Computed values

Q: What does r2SCAN ΔSCF on r2SCAN+rVV10 geometries give for an N atom (in C16H40N4Ta, which has no bond to the surface; bonded to H, 2 C and Ta) of reacted Ta(NtBu)(NEt2)3 (turned into C16H40N4Ta (with H from the slab, with no bond to the surface)) on Ru(0001) with one fcc-bound H atom per top-layer Ru atom (coverage 0.63 per nm²) (remark: not checked against measurements; other products may be lower)?
A: The initial-state part of the N 1s shift (relative to N bonded to 2 C and Ta in gaseous Ta(NtBu)(NEt2)3, after adding the adsorbate-free surface's work function) is 3.99 eV.